According to DD-PBE0 on HSE06 geometries, Rh at an interstitial site in 4H-SiC (P6_3mc) (4H polytype, charge +1, spin 1, about C3v symmetry) (remark: the ground state is unsure) has a spin population summed over all C atoms of 0.54 electrons, a spin population summed over all Rh atoms of 1.05 electrons and a spin population summed over all Si atoms of 0.40 electrons.